According to DFT (r2SCAN), monoclinic Mg7Si8O22(O2) [C2/m, monoclinic] has a bulk modulus of 93 GPa. At the DFT (r2SCAN) level, hexagonal Zr2V3Ru [P63/mmc, hexagonal] shows a bulk modulus of 162 GPa.